We ran scalar-relativistic r2SCAN on a two-atom system of uncharged Os and Hg in free space (lowest-lying state found, measured from the free-atom dissociation limit) (remark: not checked against measurements; lacks spin-orbit coupling, which matters here) and found that its E_int at R = 2 Å is 4.250 eV, its E_int at R = 2.2 Å is 1.171 eV, its E_int at R = 2.4 Å is -0.025 eV and its E_int at R = 2.6 Å is -0.378 eV.

When a two-atom system of uncharged Lu and Pb in free space (lowest-lying state found, measured from the free-atom dissociation limit) is calculated with scalar-relativistic PBE0 (remark: not checked against measurements), the E_int at R = 0.45 Å is 7704.9 eV, the E_int at R = 0.5 Å is 5401.3 eV, the E_int at R = 0.6 Å is 2758.1 eV, the E_int at R = 0.7 Å is 1525.0 eV, the E_int at R = 0.8 Å is 882.5 eV and the E_int at R = 0.9 Å is 529.8 eV.

We ran scalar-relativistic ωB97M-V on a two-atom system of uncharged Ta and Pb in free space (lowest-lying state found, measured from the free-atom dissociation limit) (remark: not checked against measurements) and found that its E_int at R = 1 Å is 343.7 eV and its E_int at R = 1.1 Å is 220.8 eV.

We ran scalar-relativistic ωB97M-V on a two-atom system of uncharged La and Re in free space (lowest-lying state found, measured from the free-atom dissociation limit) (remark: not checked against measurements; lacks spin-orbit coupling, which matters here) and found that its E_int at R = 1.8 Å is 2.557 eV, its E_int at R = 2 Å is -1.479 eV and its E_int at R = 2.2 Å is -2.633 eV.

When a two-atom system of uncharged Re and Ir in free space (lowest-lying state found, measured from the free-atom dissociation limit) is calculated with scalar-relativistic Hartree-Fock (remark: not checked against measurements), the E_int at R = 0.45 Å is 7600.3 eV, the E_int at R = 0.5 Å is 5339.6 eV, the E_int at R = 0.6 Å is 2696.9 eV, the E_int at R = 0.7 Å is 1474.7 eV, the E_int at R = 0.8 Å is 842.5 eV and the E_int at R = 0.9 Å is 494.8 eV.